DD-r2SCAN predicts that a complex of nitrogen incorporated on the oxygen sublattice and aluminum incorporated on the lanthanum sublattice in hexagonal lanthanum sesquioxide (space group P-3m1) (in its lowest form at each charge) (remark: not checked against measurements) has a transition level above valence band (+2/-1) of 2.70 eV, a pressure coefficient of the transition level's height above the valence band (+2/-1) of -3 meV/GPa and a pressure coefficient of the transition level's depth below the conduction band (+2/-1) of 6 meV/GPa.
DD-RSH-CAM predicts that a carbon interstitial defect in rocksalt lead monosulfide (remark: a lower state may be missing; spin-orbit coupling matters here, and is left out; a charge may not be stable; this method missed its lab check) has a transition level above valence band (-1/-2) of 0.53 eV and a transition level below conduction band (-1/-2) of 0.06 eV.
r2SCAN predicts that a complex of strontium incorporated on the zirconium sublattice and niobium incorporated on the zirconium sublattice in monoclinic zirconium(IV) oxide (in its lowest form at each charge) (remark: its two charges lie on unlike sites or axes; not checked against measurements) has a transition level above valence band (-1/-2) of 3.59 eV, a pressure coefficient of the transition level's height above the valence band (-1/-2) of 12 meV/GPa and a pressure coefficient of the transition level's depth below the conduction band (-1/-2) of -12 meV/GPa.
DD-r2SCAN gives a complex of yttrium incorporated on the zirconium sublattice and tungsten incorporated on the hafnium sublattice in ordered Hf0.5Zr0.5O2 (space group Pc) (an ordered alloy, in its lowest form at each charge) (remark: not checked against measurements) a transition level above valence band (0/-1) of 3.99 eV, a pressure coefficient of the transition level's height above the valence band (0/-1) of 13 meV/GPa and a pressure coefficient of the transition level's depth below the conduction band (0/-1) of 0 meV/GPa.
HSE06 predicts that a complex of a missing nitrogen atom and iron incorporated on the gallium sublattice in wurtzite gallium mononitride (space group P6_3mc) (in its lowest form at each charge) (remark: not checked against measurements) has a transition level above valence band (0/-1) of 2.67 eV, a pressure coefficient of the transition level's height above the valence band (0/-1) of -18 meV/GPa and a pressure coefficient of the transition level's depth below the conduction band (0/-1) of 56 meV/GPa.
HSE06 gives platinum incorporated on the aluminum sublattice in 2H-aluminium nitride (net spin 3 μB at charge 0 and 2 μB at charge -1) a transition level above valence band (0/-1) of 2.83 eV and a transition level below conduction band (0/-1) of 2.76 eV.
r2SCAN gives Ga on Si's site next to Zr on Si's site in alpha-quartz SiO2 (space group P3221) (net spin 2 μB at charge +1 and 1 μB at charge 0, in a metastable form at charge 0) (remark: it has rearranged away from the named sites; the same atoms are lower as another defect; one charge would lose its carrier to a band; this method missed its lab check) a transition level above valence band (+1/0) of -0.39 eV and a transition level below conduction band (+1/0) of 7.00 eV.
HSE06 gives nickel incorporated on the boron sublattice in zincblende boron nitride (net spin 2 μB at charge +1 and 3 μB at charge 0) a transition level above valence band (+1/0) of 0.17 eV and a transition level below conduction band (+1/0) of 5.62 eV.
HSE06 gives Ca on Hf's site next to interstitial F in monoclinic HfO2 (space group P21/c) (net spin 1 μB at charge -2 and 0 μB at charge -3, in a metastable form at charge -3) (remark: one charge is never the lowest (negative U)) a transition level above valence band (-2/-3) of 2.33 eV and a transition level below conduction band (-2/-3) of 3.39 eV.
DD-RSH-CAM predicts that interstitial Au in 2H-MoSe2 (space group P63/mmc) (remark: a lower state may be missing; spin-orbit coupling matters here, and is left out; less sure for a partly filled d or f shell; a charge may not be stable; this method missed its lab check) has a transition level above valence band (+1/0) of 1.04 eV, a transition level below conduction band (+1/0) of 0.35 eV, a transition level above valence band (0/-1) of 1.14 eV and a transition level below conduction band (0/-1) of 0.24 eV.
HSE06 gives the silicon self-interstitial in 3C-carborundum (net spin 1 μB at charge +1 and 0 μB at charge 0) (remark: one charge is never the lowest (negative U)) a transition level above valence band (+1/0) of 1.52 eV and a transition level below conduction band (+1/0) of 0.70 eV.
DD-RSH-CAM predicts that platinum incorporated on the gallium sublattice in zincblende gallium(III) antimonide (remark: an unsure finite-size correction; spin-orbit coupling matters here, and is left out; less sure for a partly filled d or f shell) has a transition level above valence band (0/-1) of 0.34 eV and a transition level below conduction band (0/-1) of 0.67 eV.
r2SCAN with HSE06 band edges gives boron incorporated on the oxygen sublattice in cubic dysprosium sesquioxide (remark: an unsure finite-size correction; a charge may not be stable; the host's gap may be too narrow; 4f levels left out) a transition level above valence band (+4/+3) of 2.61 eV and a transition level below conduction band (+4/+3) of 2.84 eV.
DD-r2SCAN gives cadmium incorporated on the titanium sublattice in antiferrodistortive strontium titanium trioxide (net spin 1 μB at charge -1 and 0 μB at charge -2) (remark: one charge is never the lowest (negative U); depends on the cell's size; the host itself traps this carrier about as well; may include a distortion of the host itself) a transition level above valence band (-1/-2) of 0.66 eV and a transition level below conduction band (-1/-2) of 3.09 eV.
HISS predicts that Al on Y's site in cubic Y2O3 (space group Ia-3) (on the Y site with 6 O neighbours at a mean 2.28 Å, net spin 1 μB at charge +1 and 0 μB at charge 0) (remark: this method missed its lab check) has a transition level above valence band (+1/0) of 1.41 eV and a transition level below conduction band (+1/0) of 5.01 eV.
HSE06 predicts that Si on Sb's site in BiSbTe3 (space group P2/m) (an ordered alloy) (remark: an unsure finite-size correction; spin-orbit coupling matters here, and is left out; this method missed its lab check) has a transition level above valence band (+1/-1) of 0.18 eV and a transition level below conduction band (+1/-1) of 0.45 eV.
HSE06 predicts that iron incorporated on the silicon sublattice in zincblende Si0.5Ge0.5 (an ordered alloy, in its lowest form at each charge) (remark: the spin is unsure; not checked against measurements) has a transition level above valence band (0/-1) of 0.19 eV, a pressure coefficient of the transition level's height above the valence band (0/-1) of 3 meV/GPa and a pressure coefficient of the transition level's depth below the conduction band (0/-1) of -21 meV/GPa.
DD-r2SCAN gives a complex of a silicon-on-hafnium antisite defect and aluminum incorporated on the silicon sublattice in tetragonal HfSiO4 (hafnium(IV) silicate) (space group I4_1/amd) (in its lowest form at each charge) (remark: not checked against measurements) a transition level above valence band (-1/-2) of 6.45 eV, a pressure coefficient of the transition level's height above the valence band (-1/-2) of 73 meV/GPa and a pressure coefficient of the transition level's depth below the conduction band (-1/-2) of -48 meV/GPa.
DD-RSH-CAM gives platinum incorporated on the aluminum sublattice in monoclinic ordered In0.125Al0.875N (space group Cm) (an ordered alloy, on the 2a site with 4 N neighbours at a mean 1.91 Å) (remark: spin-orbit coupling matters here, and is left out; less sure for a partly filled d or f shell) a transition level above valence band (+2/+1) of 0.71 eV, a transition level below conduction band (+2/+1) of 4.51 eV, a transition level above valence band (+1/0) of 1.66 eV, a transition level below conduction band (+1/0) of 3.56 eV, a transition level above valence band (0/-1) of 2.94 eV and a transition level below conduction band (0/-1) of 2.28 eV.
HSE06 gives rhenium incorporated on the magnesium sublattice in cubic ordered Mg0.75Cd0.25Te (space group P-43m) (an ordered alloy) (remark: spin-orbit coupling matters here, and is left out; less sure for a partly filled d or f shell; the host's gap may be too narrow) a transition level above valence band (+2/+1) of 0.41 eV, a transition level below conduction band (+2/+1) of 2.34 eV, a transition level above valence band (+1/0) of 1.03 eV and a transition level below conduction band (+1/0) of 1.73 eV.
HISS predicts that a missing oxygen atom in rutile titanium(IV) oxide (space group P4_2/mnm) (net spin 1 μB at charge +1 and 2 μB at charge 0) (remark: depends on the cell's size; this method missed its lab check) has a transition level above valence band (+1/0) of 3.44 eV and a transition level below conduction band (+1/0) of 0.72 eV.
r2SCAN gives a complex of the oxygen self-interstitial and a gallium-on-zinc antisite defect in monoclinic InGaZnO4 (indium gallium zinc oxide) (space group P2/m) (with its cations ordered, net spin 0 μB at charge +1 and 1 μB at charge 0, in a metastable form at charge +1) (remark: one charge is never the lowest (negative U); the pair isn't bound at some charges; this method missed its lab check) a transition level above valence band (+1/0) of 0.92 eV and a transition level below conduction band (+1/0) of 0.87 eV.
r2SCAN+rVV10 predicts that the Ni adatom on freestanding 1L-WSe2 (2H, biaxial strain ε = +4%) (remark: the same atoms are lower as another defect; such values missed their lab check) has a transition level above valence band (+1/0) of -0.13 eV, a transition level below conduction band (+1/0) of 1.24 eV and a transition level relative to the vacuum level (+1/0) of -5.53 eV.
DD-r2SCAN gives a complex of a missing gallium atom and zinc incorporated on the gallium sublattice in zincblende gallium monoarsenide (space group F-43m) (net spin 0 μB at charge -2 and 1 μB at charge -3) (remark: the same atoms are lower as another defect; the spin is unsure; the pair isn't bound at some charges) a transition level above valence band (-2/-3) of 0.56 eV and a transition level below conduction band (-2/-3) of 0.78 eV.